Within r2SCAN+SOC, In₃B₄P₄As₃ (R3m, rhombohedral) is found to have an electronic density of states near the Fermi level (within about 0.4 eV) of 0.172 states/eV per atom.
Within PBEsol, FeIr₃Rh (Cm, monoclinic) (remark: not the ground state) is found to have an electronic density of states near the Fermi level (within about 0.4 eV) of 1.065 states/eV per atom, a DOS spin polarization near EF of 2.50 %, a G_Hill of 182.7 GPa, a VRH-averaged elastic modulus E of 457.4 GPa, a highest Γ-point phonon frequency of the simulation cell of 225.8 cm⁻¹ and a largest on-site spin moment of 2.455 Bohr magnetons.
RhTeS₂ (C2/m, monoclinic) was studied in HISS, where its electronic density of states near the Fermi level (within about 0.4 eV) equals 0.223 states/eV per atom.
Sc₆Co₂NiPt₃ (I4mm, tetragonal) was studied in r2SCAN, where its electronic density of states near the Fermi level (within about 0.4 eV) equals 0.466 states/eV per atom, its DOS spin polarization near EF equals 20.67 % and its largest on-site spin moment equals 1.428 Bohr magnetons.
Within r2SCAN, MnTe₅ (P2/m, monoclinic) is found to have an electronic density of states near the Fermi level (within about 0.4 eV) of 0.308 states/eV per atom and a largest on-site spin moment of 4.258 Bohr magnetons.
Within HSE06, BaCaIn₂N₂ (Imma, orthorhombic) (fixed BaSrIn₂N₂ cell) is found to have an electronic density of states near the Fermi level (within about 0.4 eV) of 0.144 states/eV per atom.
Y₃Hg₂In (P4/mmm, tetragonal) was studied in r2SCAN+SOC, where its electronic density of states near the Fermi level (within about 0.4 eV) equals 0.706 states/eV per atom.
Within r2SCAN, Ti₃Ta₆Mo₂W (Immm, orthorhombic) is found to have an electronic density of states near the Fermi level (within about 0.4 eV) of 1.098 states/eV per atom, a highest Γ-point phonon frequency of the simulation cell of 240.1 cm⁻¹ and an alloy formation enthalpy from the Immm parent compounds TiTa₂Mo and TiTa₂W of 0.430 meV/atom.